Calculated properties

| crystal | system | method | remark | Zn 1s binding energy shift without final-state effects, relative to the Zn average in the defect-free film [eV] | ΔEB(Zn 1s, initial state) with respect to the same site in the defect-free cell [eV] |
|---|---|---|---|---|---|
| amorphous InGaZnO4 with a low mass density of 5.53 g cm⁻³ | Zn atom (bonded to 4 O; 3.22 Å from the defect) at an O vacancy holding one H (charge +1; as H on metal; the missing O was bonded to 2 In and 1 Ga; nearest metals Ga at 2.0 Å, In at 2.1 Å, In at 2.7 Å, Ga at 3.0 Å and Zn at 3.3 Å) | DFT (r2SCAN) | not checked against measurements; a learned potential made the glass; without the cell's charged background, about 0.2 eV higher per unit of positive charge; with the core hole its sign may differ | 0.11 | 0.09 |